Compound & Case & Theory & Remark & Highest harmonic wavenumber of H [cm-1] & q$_{Bader}$(H) [e] \\
\hline
hydrogen interstitial (H_i) in a-In-Ga-Zn-O with In:Ga:Zn = 4:1:1 & q = -1, d(H–In) = 1.91 Å, 2.04 Å, d$_{min}$(H···O) = 2.58 Å & r2SCAN meta-GGA & a learned potential made the glass; this method's wavenumbers just missed their lab check & 1167 & -0.46 \\
H interstitial in amorphous In-Ga-O (In:Ga = 2:1) & H attached to both Ga (1.77 Å) and In (1.88 Å), 2.21 Å from the closest O, charge state q = -1 & r2SCAN meta-GGA & a learned potential made the glass; this method's wavenumbers just missed their lab check & 1388 & -0.45 \\
H interstitial in amorphous In-Ga-O (In:Ga = 3:1) & q = -1, d(H–In) = 1.80 Å, 2.04 Å, d$_{min}$(H···O) = 2.54 Å & r2SCAN meta-GGA & a learned potential made the glass; this method's wavenumbers just missed their lab check & 1472 & -0.38 \\
H_O (one H on an O site) in amorphous In-Ga-Zn oxide with In:Ga:Zn = 2:1:1 & q = -1, d(H–In) = 1.87 Å, 2.06 Å, d$_{min}$(H···O) = 2.58 Å & r2SCAN meta-GGA & a learned potential made the glass; this method's wavenumbers just missed their lab check & 1325 & -0.50 \\
interstitial H in amorphous In-Ga-Zn oxide (In:Ga:Zn = 4:2:3) & charge -1, with H bonded to In at 1.87 Å, In at 1.93 Å, and 2.35 Å from the nearest O & r2SCAN meta-GGA & a learned potential made the glass; this method's wavenumbers just missed their lab check & 1559 & -0.45 \\
interstitial H in amorphous InGaZnO4 of low density (5.53 g/cm³) & charge -1, with H bonded to In at 1.93 Å, In at 2.04 Å, and 2.60 Å from the nearest O & r2SCAN meta-GGA & a learned potential made the glass; this method's wavenumbers just missed their lab check & 1165 & -0.46 \\
H_O (one H on an O site) in amorphous In-Ga-Zn oxide with In:Ga:Zn = 3:2:1 & In–H configuration (1.69 Å), 2.07 Å between H and the closest O, charge state q = -1 & r2SCAN meta-GGA & a learned potential made the glass; this method's wavenumbers just missed their lab check & 1963 & -0.33 \\
H_O (one H on an O site) in amorphous In-Ga-Zn oxide with In:Ga:Zn = 2:1:2 & H attached to both Zn (1.60 Å) and In (2.18 Å), 2.60 Å from the closest O, charge state q = +1 & r2SCAN meta-GGA & a learned potential made the glass; this method's wavenumbers just missed their lab check & 1618 & -0.46 \\
H_O (one H on an O site) in amorphous In-Ga-Zn oxide with In:Ga:Zn = 2:3:1 & H attached to both Ga (1.61 Å) and Zn (2.03 Å), 2.51 Å from the closest O, charge state q = +1 & r2SCAN meta-GGA & a learned potential made the glass; this method's wavenumbers just missed their lab check & 1678 & -0.44 \\
H interstitial in amorphous Ga-Zn-O (Ga:Zn = 5:1) & q = -1, d(H–Ga) = 1.55 Å, 2.05 Å, d$_{min}$(H···O) = 2.40 Å & r2SCAN meta-GGA & a learned potential made the glass; this method's wavenumbers just missed their lab check & 1971 & -0.42 \\
H interstitial in amorphous Ga-Zn-O (Ga:Zn = 2:1) & Ga–H configuration (1.55 Å), 2.80 Å between H and the closest O, charge state q = -1 & r2SCAN meta-GGA & a learned potential made the glass; this method's wavenumbers just missed their lab check & 1960 & -0.37 \\
V_OH defect (one H inside an O vacancy) in amorphous In$_2$O$_3$ & q = +1, d(H–In) = 1.89 Å, 1.91 Å, d$_{min}$(H···O) = 2.80 Å & r2SCAN meta-GGA & a learned potential made the glass; this method's wavenumbers just missed their lab check & 1469 & -0.43 \\
substitutional H on an O site in amorphous gallium zinc oxide (Ga/Zn = 1/5) & q = -1, d(H–Zn) = 1.69 Å, 1.88 Å, d$_{min}$(H···O) = 2.58 Å & r2SCAN meta-GGA & a learned potential made the glass; this method's wavenumbers just missed their lab check & 1324 & -0.46 \\
substitutional H on an O site in amorphous indium zinc oxide (In/Zn = 1/2) & q = -1, d(H–Zn) = 1.67 Å, 1.70 Å, d$_{min}$(H···O) = 2.46 Å & r2SCAN meta-GGA & a learned potential made the glass; this method's wavenumbers just missed their lab check & 1353 & -0.44 \\
H_O (one H on an O site) in amorphous In-Ga-Zn oxide with In:Ga:Zn = 10:1:1 & q = -1, d(H–In) = 1.82 Å, 1.98 Å, d$_{min}$(H···O) = 2.58 Å & r2SCAN meta-GGA & a learned potential made the glass; this method's wavenumbers just missed their lab check & 1504 & -0.47 \\
H interstitial in amorphous In-Zn-O (In:Zn = 1:5) & q = -1, d(H–Zn) = 1.66 Å, 1.68 Å, d$_{min}$(H···O) = 2.56 Å & r2SCAN meta-GGA & a learned potential made the glass; this method's wavenumbers just missed their lab check & 1454 & -0.42 \\